Calculated properties

Within r2SCAN, Sc4P2SeS (I-4m2) is found to have a bulk modulus K of 98 GPa.

Within r2SCAN+U+rVV10, Cs3KMn2Cl8 (P-3m1) is found to have a minimum Mn–Cl interatomic distance of 2.30 Å, a minimum K–Cl interatomic distance of 2.94 Å and a minimum Cs–Cl interatomic distance of 3.28 Å.

Within r2SCAN, the Y-Rh-Au compound Y4RhAu3 (P4/mmm) is found to have an Y 4d PDOS at E_F (states/eV/Y atom) of 0.62, a Rh 4d PDOS at E_F (states/eV/Rh atom) of 0.43 and an Au 5d PDOS at E_F (states/eV/Au atom) of 0.087.

Within r2SCAN+rVV10, K2CaPaSe4 (potassium calcium protactinium selenide) (P2/m) is found to have a heat of formation of -1.83 eV per atom.

Within r2SCAN, KZn4As3 (potassium zinc arsenide) (R-3m) is found to have a heat of formation of -0.38 eV per atom.

Within r2SCAN+rVV10, Ag3AlSe3 (silver aluminum selenide) (P21/c) is found to have an energy above hull (E_hull) of 34 meV atom⁻¹, an E_coh of 3.48 eV per atom and a ρ_calc of 6.06 g cm⁻³.

the Mg-Hf-Ir compound MgHfIr2 (Fm-3m) was studied in r2SCAN, where its minimum Hf–Ir interatomic distance equals 2.75 Å and its minimum Mg–Ir interatomic distance equals 2.75 Å.

Within HSE06, Ce3AgGeS7 (P63) is found to have a theoretical energy gap of 2.75 eV.